Simulation summary

According to r2SCAN+rVV10, C$_{10}$H$_{16}$ClN$_{2}$S$_{4}$Sb (P$\bar{1}$) has an average Bader charge of N of -1.25 e, an average Bader charge of H of 0.04 e, an average Bader charge of Sb of 1.36 e, an average Bader charge of C of 0.18 e, an average Bader charge of S of -0.15 e and an average Bader charge of Cl of -0.69 e.